Calculated properties

- SrBi3 in Pm-3m: r²SCAN, for the best-conducting or the mean polarisation energy of the lowest plasmon for the best-conducting or the mean polarisation 12.40 eV
- BaAlSn in P-6m2: r²SCAN, for the best-conducting or the mean polarisation (remark: above a zero of ε1 at 0.76 eV that is too damped to count) energy of the lowest plasmon for the best-conducting or the mean polarisation 10.78 eV
- ordered PtIn0.5Al0.5 in I4/mcm, wavelength: 633, thickness: 10: PBE, for the best-conducting or the mean polarisation energy of the lowest plasmon for the best-conducting or the mean polarisation 16.18 eV
- ZrHg3 in Pm-3m: r²SCAN, for the best-conducting or the mean polarisation energy of the lowest plasmon for the best-conducting or the mean polarisation 11.78 eV
- ZrReBe in Pnma, wavelength: 450, thickness: 10: PBEsol, for the best-conducting or the mean polarisation energy of the lowest plasmon for the best-conducting or the mean polarisation 20.18 eV
- SrIn4 in Imma: r²SCAN, for the best-conducting or the mean polarisation energy of the lowest plasmon for the best-conducting or the mean polarisation 11.13 eV
- V3GeC in Cmcm: r²SCAN, for the best-conducting or the mean polarisation (remark: above a zero of ε1 at 0.68 eV that is too damped to count) energy of the lowest plasmon for the best-conducting or the mean polarisation 20.98 eV
- BaZn13 in Fm-3c: r²SCAN, for the best-conducting or the mean polarisation (remark: above a zero of ε1 at 0.47 eV that is too damped to count) energy of the lowest plasmon for the best-conducting or the mean polarisation 11.14 eV
- TiPd8 in I4/mmm: r²SCAN, for the best-conducting or the mean polarisation energy of the lowest plasmon for the best-conducting or the mean polarisation 8.43 eV
- Y2Mo3Sn4 in P21/c: r²SCAN, for the best-conducting or the mean polarisation (remark: above a zero of ε1 at 0.11 eV that is too damped to count) energy of the lowest plasmon for the best-conducting or the mean polarisation 16.64 eV
- SnSbTe in P4/nmm: r²SCAN, for the best-conducting or the mean polarisation energy of the lowest plasmon for the best-conducting or the mean polarisation 5.41 eV
- AcGeTe4 in Pmn21, wavelength: 633, thickness: 10: r²SCAN+D4, for the best-conducting or the mean polarisation energy of the lowest plasmon for the best-conducting or the mean polarisation 15.52 eV
- Ca5Au3 in I4/mcm: r²SCAN, for the best-conducting or the mean polarisation (remark: above a zero of ε1 at 3.67 eV that is too damped to count) energy of the lowest plasmon for the best-conducting or the mean polarisation 10.71 eV
- Li2Mg2AuCd5 in R-3m: r²SCAN, for the best-conducting or the mean polarisation energy of the lowest plasmon for the best-conducting or the mean polarisation 8.73 eV
- Li2La2Ge3 in Cmcm, wavelength: 633, thickness: 10: r²SCAN+rVV10, for the best-conducting or the mean polarisation energy of the lowest plasmon for the best-conducting or the mean polarisation 13.56 eV
- ScTi3As2 in I4mm: r²SCAN, for the best-conducting or the mean polarisation (remark: above a zero of ε1 at 0.84 eV that is too damped to count) energy of the lowest plasmon for the best-conducting or the mean polarisation 18.95 eV
- AcB6 in Pm-3m: r²SCAN, for the best-conducting or the mean polarisation energy of the lowest plasmon for the best-conducting or the mean polarisation 1.99 eV
- Ac2GeTe7 in Cmm2: r²SCAN+D4, for the best-conducting or the mean polarisation energy of the lowest plasmon for the best-conducting or the mean polarisation 15.46 eV
- BaPdAl2 in Cmcm: r²SCAN, for the best-conducting or the mean polarisation energy of the lowest plasmon for the best-conducting or the mean polarisation 10.90 eV
- NaTl2Bi in Fm-3m: r²SCAN, for the best-conducting or the mean polarisation (remark: above a zero of ε1 at 0.16 eV that is too damped to count) energy of the lowest plasmon for the best-conducting or the mean polarisation 10.85 eV
- Mg4HfAl3B4 in P-6m2: r²SCAN, for the best-conducting or the mean polarisation energy of the lowest plasmon for the best-conducting or the mean polarisation 7.29 eV
- K2Mg8Cd9 in R-3m: r²SCAN, for the best-conducting or the mean polarisation energy of the lowest plasmon for the best-conducting or the mean polarisation 8.68 eV
- CaIn2Sn2 in Cmmm: r²SCAN, for the best-conducting or the mean polarisation energy of the lowest plasmon for the best-conducting or the mean polarisation 12.75 eV
- SrCaPd in Pnma: r²SCAN, for the best-conducting or the mean polarisation energy of the lowest plasmon for the best-conducting or the mean polarisation 6.56 eV
- TaW2Te6 in Cm, wavelength: 633, thickness: 10: r²SCAN, for the best-conducting or the mean polarisation energy of the lowest plasmon for the best-conducting or the mean polarisation 0.64 eV
- Ti3Pt5 in Ibam: r²SCAN, for the best-conducting or the mean polarisation (remark: above a zero of ε1 at 0.82 eV that is too damped to count) energy of the lowest plasmon for the best-conducting or the mean polarisation 12.45 eV
- BaPd2In2 in P4/nmm, wavelength: 532, thickness: 10: PBEsol, for the best-conducting or the mean polarisation energy of the lowest plasmon for the best-conducting or the mean polarisation 10.05 eV
- Nb5N7 in Immm, wavelength: 633, thickness: 200: PBEsol, for the best-conducting or the mean polarisation energy of the lowest plasmon for the best-conducting or the mean polarisation 14.46 eV
- ZrPtAl in Pnma: r²SCAN, for the best-conducting or the mean polarisation energy of the lowest plasmon for the best-conducting or the mean polarisation 16.61 eV
- CaIr2In7 in I4/mmm: r²SCAN, for the best-conducting or the mean polarisation energy of the lowest plasmon for the best-conducting or the mean polarisation 12.60 eV
- Sr3In11 in Immm: r²SCAN, for the best-conducting or the mean polarisation energy of the lowest plasmon for the best-conducting or the mean polarisation 11.02 eV
- YMgSn in I4/mmm: r²SCAN, for the best-conducting or the mean polarisation energy of the lowest plasmon for the best-conducting or the mean polarisation 13.49 eV